| formula | case | functional | remark | energy cost of splitting off one atom as an isolated adatom [eV] |
|---|---|---|---|---|
| a 6-atom Sb cluster on bare ZrN(100) | lowest form found, unreacted with the surface | r2SCAN+rVV10 | this method missed its lab check; the program warned about an electronic state; the flat form isn't level | -0.26 |